Computed values

With HSE06 on r2SCAN geometries, we obtain for an O atom (bonded to 2 Ga and 1 Zn; 3.92 Å from the defect) at interstitial H (charge -1; as a hydroxyl; nearest metals Zn at 2.3 Å, Zn at 2.5 Å, Zn at 2.6 Å, In at 2.7 Å and Ga at 3.3 Å) in amorphous InGaZnO4 (remark: such values missed their lab check; a learned potential made the glass; it may ionize in a larger cell; metals trap two of the electrons, and in HSE06 such forms are almost never as stable as charge +1) a nuclear quadrupole coupling constant C_Q of ¹⁷O of 5.62 MHz.